At the PBEsol level, FeO2Zn [P4/mmm, #123] shows a formation enthalpy of -1.07 eV/atom.